DFT results

At the r2SCAN level, the chromium platinum silicide CrPt3Si2 (P-62m, #189) shows a bulk modulus B of 198 GPa. According to r2SCAN, D023 zirconium trialuminide (I4/mmm, #139) has a bulk modulus B of 110 GPa. According to r2SCAN, the Tb-Mo-Fe compound Tb2Mo2Fe15 (R-3m, #166) has a bulk modulus B of 138 GPa. At the r2SCAN level, ScBeCH (P63mc) shows a bulk modulus B of 144 GPa. According to r²SCAN+U, the manganese iron vanadium fluoride Mn3FeV2F12 (Cmm2, #35) has a bulk modulus B of 100 GPa. At the PBEsol level, the Li-Fe-Pd-Al compound LiFe3PdAl5 (R3m, #160) shows a bulk modulus B of 148 GPa. In the lab, Al2O3 (corundum (α), R-3c) shows a bulk modulus of 254 GPa (300 K, ruby, 0.05 mol% Cr3+, to 9 GPa). At the r2SCAN level, Al2O3 (C2/m) shows a bulk modulus B of 117 GPa. At the r2SCAN level, LuFe2GeC (Cmcm) shows a bulk modulus B of 142 GPa.